a Ge dangling bond (backed by three O) with added NH2 near the interface of GeO2 on Ge(001), 3.6 Å into the amorphous GeO2 from interface 2
functional: DFT-HSE06
remark: one site in one model; a nearby site is lower; a lower state of another sort isn't counted; the site was built around H, so may be tight; a lower structure may be missing; not checked against measurements
binding energy (positive if bound) relative to a free NH2 radical, charge 0 before and after: 3.56 eV
passivation energy relative to a free NH2 radical (positive for binding), mid-gap Fermi level in Ge: 3.56 eV